DFT results

Formula  Case  Functional  Remark  Spin density integrated over the atom's Voronoi cell [electrons]  s-projected spin magnetization within the atom's PAW sphere [electrons]  net p-electron spin within the atom's projector augmented-wave sphere [electrons]  Atomic d spin population ρ_d (PAW sphere) [electrons]
Si  Y interstitial (Y_{i}), charge +1, spin 1, about C3v symmetry, nucleus: Si with 4 Si at 2.31 to 2.55 Å and 1 Y at 2.57 Å, 2.57 Å from the atom with the most spin, mean of 3 alike  HSE06  the ground state is unsure  0.048  0.008  -0.003  0.009